Computed values

Compound  System  Functional  Remark  Computed majority-channel Bi s gap-level centroid, E − E_VBM [eV]  Computed E − EV at the bottom of the majority-spin Bi s gap level [eV]  Computed E_top(Bi s, majority spin, in gap) − E_VBM [eV]  Occupation of the majority-spin Bi s level in the band gap [%]  Percentage of the majority-spin Bi s in-gap level residing on the Bi atom [%]
4H-SiC (P63mc) at a substitutional Bi doping level of 3.8×10²⁰/cm³ (0.781% of Si lattice sites)  periodically repeated neutral dopants, k site coordinated by 4 C, r2SCAN lattice constants of the pristine host, site symmetry 3m, no SOC  DFT (r2SCAN)  not checked against measurements; another form is close in energy, and other methods may prefer it  2.41  2.16  2.54  86  29